formula & space group & case & experiment & method & result \\
\hline
trigonal elemental selenium & No. 154 & - & a = 4.366, c = 4.954 Å (γ, A8, 298 K), density = 4.79 g/cm³ (metallic, 298 K) & PBE+D3(BJ) & lattice constant a 4.057 Å; lattice constant c 5.132 Å; density 5.377 g/cm³; mean distance to the nearest neighbour 2.443 Å; shortest distance from Se to its first shell of neighbours 2.443 Å; longest distance from Se to its first shell of neighbours 2.443 Å \\
HfVNb$_{2}$N$_{4}$ & No. 10 & +1.6% biaxial strain in the (100) plane & - & DFT (LDA) & lattice constant a 5.187 Å; lattice constant b 3.107 Å; lattice constant c 5.410 Å; density 9.559 g/cm³; mean distance to the nearest neighbour 2.147 Å; shortest distance from Hf to its first shell of neighbours 2.167 Å \\